DFT-r2SCAN gives Sr2IrPtAl4 (Amm2) a states at the Fermi level of 0.46 per eV per atom.

DFT-r2SCAN predicts that Sc2Zn3Al3 (Pmmm) has a states at the Fermi level of 0.42 per eV per atom.

DFT-r2SCAN gives Sc4RhZn3 (Pmmm) a states at the Fermi level of 0.68 per eV per atom.

DFT-r2SCAN predicts that MnPt12Zn3 (P4/mmm) has a states at the Fermi level of 0.77 per eV per atom.

DFT-r2SCAN predicts that Hf5Al2C3 (R-3m) has a states at the Fermi level of 0.24 per eV per atom.

DFT-r2SCAN gives Cu4Ti7S16 (R3m) a states at the Fermi level of 0.11 per eV per atom.

DFT-r2SCAN gives Cu2ZrIn (Fm-3m) a states at the Fermi level of 0.32 per eV per atom.

DFT-r2SCAN predicts that YRhIn4Ga (P4/mmm) has a states at the Fermi level of 0.32 per eV per atom.

DFT-r2SCAN predicts that Ba2MgPt4Ga3 (P-4m2) has a states at the Fermi level of 0.47 per eV per atom.

DFT-r2SCAN predicts that Ca2MgTcO6 (P21/c) has a states at the Fermi level of 0.16 per eV per atom.

r2SCAN+U predicts that Tl5Ce2F12 (C2/m) has a states at the Fermi level of 0.53 per eV per atom.

DFT-r2SCAN predicts that CaCu2AgAs2 (P-3m1) has a states at the Fermi level of 0.49 per eV per atom.

DFT-r2SCAN predicts that CuPdZr2F11 (C2/m) has a states at the Fermi level of 0.44 per eV per atom.

DFT-r2SCAN predicts that Mn3FeN (Pm-3m) has a states at the Fermi level of 0.34 per eV per atom.

DFT-r2SCAN predicts that CrMn5Co6 (Immm) has a states at the Fermi level of 0.49 per eV per atom.

DFT-r2SCAN gives LiCa2Ge3 (Pnnm) a states at the Fermi level of 0.17 per eV per atom.